Calculated properties

[rMS-RPBEl] (010)-oriented HfTa2MoC4 surface (C2/m), 4.7 Å film: work function = 3.8 eV
[MVS] CuInTe2 (copper indium telluride) (R3m), neutral Cu_In, 28-atom cell: density of states within about 0.4 eV of the Fermi level = 0.270 states/eV per atom
[PBEsol+DMFT] Pd3Cd (Pm-3m): calculated band gap = 0.0 eV
[vdW-DF-cx] Al4Hf2ZrC6 (R3m): density of states within about 0.4 eV of the Fermi level = 0.136 states/eV per atom
[PBEsol] TlCdCrCl6 (P312), (11-20) surface, 13.0 Å film: surface energy = 0.2 J/m²
[AM05] BaCaMg2P2H2 (Imma): mean electron effective mass = 0.35 electron masses
[LDA] (10-10)-oriented NiAs-type cobalt(II) sulfide surface, 11.4 Å film: density of states within about 0.2 eV of the Fermi level = 0.904 states/eV per atom
[optB88-vdW] LuScS2Br2 (Pmm2): hole mass (harmonic mean over directions) = 0.565 m_e
[PBEsol] ScNiZnAl (Imm2): volume = 14 Å³ per atom
[LDA] MgHgS2 (Cm): mean electron effective mass = 0.15 electron masses
[r2SCAN] Mo3Co5 (Cmmm): formation energy = 0.2 eV per atom
[PBEsol] Sc3Ru2IrAl3 (P-62m): density of states within about 0.2 eV of the Fermi level = 0.713 states/eV per atom
[HSE06+D3] In3Ga3SeTe5 (Cm): calculated smallest direct gap = 1.477 eV
[optB88-vdW] WCo (R-3m): density of states within about 0.2 eV of the Fermi level = 1.155 states/eV per atom, mean Fermi velocity = 4.103 10⁵ m/s, spin polarisation near the Fermi level = -8.57 %, largest spin moment on one atom = 0.549 μB
[r²SCANh+SOC] rhombohedral Bi2Se3 (R-3m), Te substituting for Se (6-fold site), 1 in 21: calculated widest gap near the Fermi level = 0.268 eV, calculated gap between filled and empty levels = 0.268 eV [experimental value: undoped Bi2Se3 (tetradymite, R-3m): band gap = 0.27 eV (298 K)]
[PBEsol] Pt3Cu (R-3m), (10-10) surface, 5.5 Å film: work function = 5.5 eV